| Compound | Space group | System | experiment | Method | Remark | Heat of formation [eV/atom] |
|---|---|---|---|---|---|---|
| copper oxide CuO | #131 | - | CuO (C2/c): formation enthalpy = -37.2 kcal/mol (298 K) | DFT-PBE | doubtful | -0.6 |
| ordered Mg0.25Cd0.25Zn0.5O | #156 | - | - | DFT-PBEsol | - | -1.6 |
| VHfZrNbO8 | I-4 | - | - | rev-vdW-DF2 | doubtful: it includes the strain energy of another functional's geometry | -3.1 |
| ordered NiGe0.5Si0.5 | #26 | - | - | DFT-PBEsol | doubtful: it includes the strain energy of another functional's geometry | -0.5 |
| BaBiO2Br | #107 | - | - | DFT-PBEsol | - | -1.9 |
| PbFBr | P4/nmm | sheet, 1 layer | - | vdW-DF | - | -1.9 |
| HfZr2Ti2N5 | R-3m | - | - | DFT-PBEsol | - | -1.9 |
| gallium aluminum arsenide Ga2AlAs3 | #36 | - | - | DFT-r2SCAN | - | -0.5 |